Compound, Space group, Method, Remark, Highest-frequency Γ mode without LO–TO splitting [1/cm]
tetragonal Ge1 Hf2, "I4/mcm, no. 140", r²SCAN, without LO-TO splitting, 249
tetragonal Ag1 F6 In1 Pd1, "P4_2nm, no. 102", r²SCAN, has imaginary modes; without LO-TO splitting, 511
rhombohedral K1 O12 P3 Sn2, "R-3c, no. 167", r²SCAN, has imaginary modes; without LO-TO splitting, 1220
MgCd3Te4, Amm2, r²SCAN+rVV10, without LO-TO splitting, 256
orthorhombic C2 Ca6 Co1 N7, "P2_12_12, no. 18", r²SCAN, without LO-TO splitting, 2088
orthorhombic Cl2 O1 Ru1, "Immm, no. 71", r²SCAN+rVV10, without LO-TO splitting, 683
double perovskite La2FeCrO6, "P2_1/c, no. 14", r²SCAN+U, without LO-TO splitting, 694
orthorhombic Hf1 O5 Y2, "Pnma, no. 62", r²SCAN, without LO-TO splitting, 753
monoclinic Ge1 Ni1 Se3, "C2/m, no. 12", r²SCAN+rVV10, without LO-TO splitting, 321
hexagonal Ba6 O17 Sc2 Ti4, "P6_3/mmc, no. 194", r²SCAN, has imaginary modes; without LO-TO splitting, 896
Sr2MgMoN4, Pmmn, r²SCAN, has imaginary modes; without LO-TO splitting, 925
cubic Ag4 F7 Rh1, "F-43m, no. 216", r²SCAN, has imaginary modes; without LO-TO splitting, 539
trigonal Ga3 O14 Pb3 Sb1 Si2, "P321, no. 150", r²SCAN, has imaginary modes; without LO-TO splitting, 980
ZnRuTaO6, P42nm, r²SCAN, without LO-TO splitting, 847
orthorhombic Ga1 N1 O1 Zn1, "Pmc2_1, no. 26", r²SCAN, without LO-TO splitting, 686
monoclinic Ag2 Al1 Au1 F6, "C2/m, no. 12", r²SCAN, without LO-TO splitting, 601